Computed values

When triclinic PbGeSeS$_{3}$ in P1 is calculated with PET-MAD-S 1.6 (machine-learned potential), the lowest q = 0 optical phonon frequency ν$_{opt}$ (minus sign if imaginary) is 55.01 cm⁻¹. When Nb is calculated with PBE, the DOS within ~0.2 eV of E$_{F}$ is 1.548 states/eV per atom and the average v$_{F}$ is 5.514 10⁵ m/s.